First-principles data

[PBE] CsFeS2 [Immm], -3% biaxial strain in the (001) plane: distance from Fe to its farthest first-shell neighbor = 2.212 Å, ε_⊥ (normal to the (001) plane) = 2.529 %
[PBEsol] FeGeSi [Cmmm], -2% biaxial strain in the (001) plane: distance from Fe to its farthest first-shell neighbor = 2.524 Å, ε_⊥ (normal to the (001) plane) = 1.174 %
[PBEsol] MnFeNi2 [Pmmm] (remark: not the ground state): distance from Fe to its farthest first-shell neighbor = 2.480 Å
[PBE] HFeSe2 [Pnnm], -1% biaxial strain in the (001) plane: distance from Fe to its farthest first-shell neighbor = 2.421 Å, ε_⊥ (normal to the (001) plane) = 0.646 %
[PBE] NiFe [C2/m], +3% uniaxial strain along [010]: distance from Fe to its farthest first-shell neighbor = 2.584 Å, mean strain normal to the load axis = -0.879 %
[PBEsol] FeNiB2 [P21/m], +1.5% uniaxial strain along [100]: distance from Fe to its farthest first-shell neighbor = 2.166 Å, mean strain normal to the load axis = -0.503 %
[PBEsol] CoFe [Cmmm], +4.5% uniaxial strain along [100]: distance from Fe to its farthest first-shell neighbor = 2.448 Å, mean strain normal to the load axis = -1.681 %
[PBEsol] FeNiB [Ima2], +1.2% uniaxial strain along [010]: distance from Fe to its farthest first-shell neighbor = 2.692 Å, mean strain normal to the load axis = -0.361 %